Calculated properties

| formula | symmetry | system | functional | remark | result | experiment |
|---|---|---|---|---|---|---|
| Pt2Pd3 | - | (100) surface slab, thickness ≈ 8 Å, indexed as {211} in the underlying cubic cell, Ru substituted for the outermost Pd | WC | - | workfunction 5.02 eV | - |
| Cr3Si-type Nb3Al | - | Zr-on-Nb substitution, Zr doping level: 4.17% | r2SCAN | - | cell length a 5.195 angstrom; mean dopant–neighbour distance over the 14 closest atoms 3.055 angstrom; volume change per atom 0.854 % | - |
| K3NbO8 | I-42m | neutral O vacancy (3-fold site), 24-atom cell, from the pure elements | r2SCAN | - | ΔE_f -0.12 eV | - |
| (11-20) ordered Mg0.5Zn0.5O surface | P-6m2, #187 | 7.0 Å thin film | PBE | - | mean nearest-neighbour distance 1.978 angstrom; distance between the top and bottom atomic planes of the slab 5.496 angstrom; shortest interatomic contact 1.954 angstrom | - |
| (110) ordered PbS0.5Se0.5 surface | P4mm, #99 | 12.3 Å thin film | LDA | - | CBM depth below vacuum 3.78 eV | - |
| Fe2Co3PtNi2 | Fmm2, #42 | - | PBEsol | - | average DOS within approximately ±0.4 eV of the Fermi level 1.047 states/eV per atom; spin polarization P close to the Fermi level -44.95 %; largest local magnetic moment (spin contribution) 2.603 Bohr magnetons; enthalpy of mixing ΔH_mix from the Pmm2 end members FePt2Ni and FeCo2Ni -8.274 meV per atom | - |
| MoRu | Pm-3m | (110) surface, 8.8 Å film | PET-OMat-S (machine-learned potential) | doubtful: the cells may differ in a second way, such as a distortion that only some of them made, so their differences needn't come from the stated change | surface formation energy 1.56 J/m² | - |
| LuYCo4 | F-43m | - | PBE | - | cell length a 7.114 angstrom | - |
| MgCu2ZrC2 | P4/mmm | - | PBE | - | B_0 138 GPa | - |
| (11-20) In2GaAl2As5 surface | R3m, #160 | 8.4 Å thin film | LDA | - | ionization energy 5.20 eV | - |
| Al3BN4 | P-42m | neutral Li interstitial, under +2.4% of biaxial strain in the (001) plane, 32-atom cell, from the pure elements | PBE | doubtful: it includes the strain energy of another functional's geometry | ΔE_f 1.69 eV | - |
| GeBiSbSe4 | R3m, #160 | - | r2SCAN+rVV10 | doubtful: it includes the strain energy of another functional's geometry | ΔE_f -0.28 eV/atom | - |
| (11-20) wurtzite InN surface | - | 9.0 Å thin film | PBEsol | doubtful: it includes the strain energy of another functional's geometry | surface formation energy 1.41 J/m² | - |
| (11-20) CdHgSSe surface | R3m, #160 | 4.2 Å thin film | LDA | - | calculated band gap E_g 1.41 eV | - |
| Zn2SSe | R3m | neutral Se vacancy, 28-atom cell, from the pure elements | PET-OMAD-S (machine-learned potential) | - | ΔE_f 3.05 eV | - |
| ordered Ta0.375Nb0.625N | Pm, #6 | - | PBE | - | average DOS within approximately ±0.4 eV of the Fermi level 0.195 states/eV per atom | - |
| BPS4 | I222, #23 | Ge-on-P substitution, 16.7% Ge-doped, under +2.4% (001) epitaxial strain | HSEsol | doubtful | cell spin magnetic moment 0.002 Bohr magnetons; largest local magnetic moment (spin contribution) 0.000 Bohr magnetons | - |
| FePt3 | Pmmm, #47 | - | r2SCAN | - | calculated band gap E_g 0.00 eV | - |
| Sn2GeSiO8 | C2 | - | PBEsol | - | average ε_∞ 3.092; direction-averaged n(0) 1.758 | - |
| (11-20) AlInCO surface | P3m1, #156 | 5.2 Å thin film | MACE-MPA-0 (machine-learned potential) | - | surface formation energy 0.63 J/m² | - |
| YRuBi | F-43m | neutral Bi vacancy, 24-atom cell | PBE | - | average DOS within approximately ±0.4 eV of the Fermi level 1.001 states/eV per atom | - |
| (0001) phenacite-type Ge3N4 surface | - | 4.6 Å thin film | PBE | - | CBM depth below vacuum 5.45 eV | - |
| (11-20) Ti4C3N surface | R-3m, #166 | 6.1 Å thin film | r2SCAN | - | workfunction 3.44 eV | - |
| PbFCl-type CaHBr | - | free-standing 2D crystal, 1-layer-thick film | r2SCAN+D4 | - | CBM depth below vacuum 2.41 eV | - |
| MgCdCuO3 | Cm | - | MACE-MPA-0 (machine-learned potential) | - | modulus of rigidity (Hill average) 24.51 GPa; Young's modulus (Voigt–Reuss–Hill average) 68.11 GPa; maximum zone-centre vibrational frequency of the computational cell 515.2 cm-1 | - |
| Sn3Ge2Pb | Imm2, #44 | - | PBEsol | - | ΔE_f 0.10 eV/atom | - |
| Sc2BiAlO6 | R-3, #148 | - | revPBE | - | hole effective mass m_h* harmonically averaged over directions 2.537 mₑ | - |
| (001) Mg2ZnO3 surface | Immm, #71 | 4.5 Å thin film | PW91 | - | calculated band gap E_g 0.37 eV | - |
| (010) B33 ZrNi surface | - | 19.7 Å thin film | PBEsol | - | average DOS within approximately ±0.2 eV of the Fermi level 0.850 states/eV per atom | - |
| spinel Na2WO4 | - | - | PBEsol | doubtful: it includes the strain energy of another functional's geometry | ΔE_f -2.17 eV/atom | formation enthalpy -370.2 kcal/mol, or -2.293 eV/atom (298 K) |
| HfTiVN3 | P3m1 | O substituting for N (next to 3 Hf and 3 Ti), 8.33% O | LAK | - | average DOS within approximately ±0.4 eV of the Fermi level 0.481 states/eV per atom | - |
| SnGeO4 | P-421m | - | HSE06@PBE | - | calculated direct band gap 2.873 eV | - |